DFT results

| Formula | Symmetry | Method | Volume [Å³/atom] |
|---|---|---|---|
| TiV3O8 | Cmmm | DFT-PBE | 10.2 |